Calculated properties

crystal & symmetry & system & theory & lowest optical phonon at the zone centre (negative if imaginary) [cm⁻¹] & mean electronic relative permittivity & long-wavelength refractive index (mean over directions) & birefringence (extraordinary less ordinary index) \\
\hline
LiCuAl$_2$S$_4$ (lithium copper aluminum sulfide) & No. 82 & with the lattice vectors of LiCuAl$_2$Se$_4$ & DFT-PBEsol & 72.52 & 5.461 & 2.337 & -0.016 \\